DFT results

O interstitial near the amorphous Al2O3/amorphous InGa3Zn2O8 interface (depth of 0.2 Å in amorphous InGa3Zn2O8 from interface 1, 1 O neighbor(s) in charge state +2, 2 Ga and 2 Zn neighbor(s) in charge state -2) was studied in HSE (remark: one site in one model; a metastable level; its depth differs with its charge; this method missed its lab check; includes rebonding), where its vertical level above valence band of amorphous InGa3Zn2O8 (charge -1 to -2) equals 3.32 eV, its relaxation energy after the vertical transition (charge -1 to -2) equals 1.61 eV, its vertical level above valence band of amorphous InGa3Zn2O8 (charge -2 to -1) equals 0.47 eV, its relaxation energy after the vertical transition (charge -2 to -1) equals 1.24 eV and its mass-weighted displacement ΔQ between the charge states (-1/-2) equals 8.8 amu^½ Å.